Computed values

We ran DFT-r2SCAN on BaZrNi2Sb2 (space group R3m) and found that its formation energy per atom is -0.75 eV atom⁻¹.
When tetragonal Au$_{2}$CoNb (space group #123) is calculated with DFT-HSE06 (remark: doubtful: the cell isn't fully relaxed), the formation energy per atom is 0.09 eV atom⁻¹.
When orthorhombic CrSbZr (space group #62) is calculated with MACE-MPA-0 (machine-learned potential), the formation energy per atom is -0.25 eV atom⁻¹.
We ran optB88-vdW on La5ScAs6 (space group C2/m) (remark: doubtful: it includes the strain energy of another functional's geometry) and found that its formation energy per atom is -1.56 eV atom⁻¹.
When Ta3TiW2C3 (space group P3m1) is calculated with RPA@r²SCAN, the formation energy per atom is -0.51 eV atom⁻¹.
We ran DFT-r2SCAN on Hf3TiRu2 (space group Amm2) and found that its formation energy per atom is -0.52 eV atom⁻¹.
We ran DFT-PBEsol on tetragonal Ca$_{2}$O$_{4}$Pb (space group #139) and found that its formation energy per atom is -1.98 eV atom⁻¹.
When hexagonal Co$_{3}$Ni (space group #194) is calculated with PET-OMat-S (machine-learned potential), the formation energy per atom is -0.02 eV atom⁻¹.
We ran PBEsol+D3 on tetragonal Au$_{5}$Ga$_{3}$ (space group #123) (remark: doubtful: it includes the strain energy of another functional's geometry) and found that its formation energy per atom is -0.17 eV atom⁻¹.
When Ga₂Zn₂YLa (space group P3̄m1) is calculated with MS1 (remark: doubtful: it includes the strain energy of another functional's geometry), the formation energy per atom is -0.63 eV atom⁻¹.
We ran TM on monoclinic Ag$_{3}$Au$_{8}$ (space group #12) (remark: doubtful: it includes the strain energy of another functional's geometry) and found that its formation energy per atom is -0.04 eV atom⁻¹.
When trigonal Al$_{6}$AsN$_{4}$P (space group #156) is calculated with SevenNet-0 (machine-learned potential) (remark: doubtful: it relaxed to a cell whose proportions differ from the given one's by over 8%), the formation energy per atom is -0.90 eV atom⁻¹.
When monoclinic Ge$_{3}$Mo$_{2}$ (space group #12) is calculated with DFT-PBEsol, the formation energy per atom is -0.07 eV atom⁻¹.
We ran DFT-r2SCAN on monoclinic C$_{5}$OsSe$_{5}$ (space group #15) (remark: doubtful: it includes the strain energy of another functional's geometry) and found that its formation energy per atom is 0.93 eV atom⁻¹.
We ran MACE-MPA-0 (machine-learned potential) on orthorhombic CoNi$_{6}$Pt (space group #25) and found that its formation energy per atom is -0.01 eV atom⁻¹.
We ran SevenNet-l3i5 (machine-learned potential) on trigonal C$_{5}$NbSi$_{3}$Ta (space group #156) and found that its formation energy per atom is -0.08 eV atom⁻¹.